At the MACE-MPA-0 (machine-learned potential) level, Hf2V2N3 (I4/mmm) shows a mean atomic volume of 11.7 Å³/atom.
At the LDA level, Bi2AsPSe8 (P1) (remark: doubtful) shows a mean atomic volume of 25.6 Å³/atom.